r²SCAN predicts that an added sulfur atom in amorphous Ta36Si14N50 (energetically preferred site, mean of the cells) (remark: a most stable site has a host atom moved to another place, and a lower one may have been missed; a learned potential made the glass) has a sulfur–host closest-approach distance of 2.33 Å and a coordination of S of 5.